DFT results

| Crystal | Theory | Remark | Result |
|---|---|---|---|
| an O vacancy holding one H in amorphous Sn-Zn oxide (Sn:Zn = 1:1) | HISS | a learned potential made the glass; not checked against measurements; leaves out levels buried in the valence band; some of its traps are shallow in r2SCAN, and may ionise in a larger cell | inter-site standard deviation of the occupied defect-state Kohn-Sham eigenvalue, charge -1 0.53 eV |
| H at an interstitial site in amorphous In-W oxide (In:W = 5:1 at. ratio) | HSE06 hybrid DFT | a learned potential made the glass; not checked against measurements; leaves out levels buried in the valence band | standard deviation over sites of the occupied Kohn-Sham defect level, charge -1, hydroxyl beside two trapped electrons 0.24 eV |
| an O vacancy holding one H in amorphous SnO2 | HISS | a learned potential made the glass; not checked against measurements; leaves out levels buried in the valence band; some of its traps are shallow in r2SCAN, and may ionise in a larger cell | inter-site standard deviation of the occupied defect-state Kohn-Sham eigenvalue, charge -1 0.57 eV |
| interstitial H in amorphous In-Sn-Zn oxide (In:Sn:Zn = 3:1:2) | r2SCAN meta-GGA | a learned potential made the glass; not checked against measurements; leaves out levels buried in the valence band; some of its traps are shallow in r2SCAN, and may ionise in a larger cell | standard deviation over sites of the occupied Kohn-Sham defect level, charge -1, hydroxyl beside two trapped electrons 0.23 eV |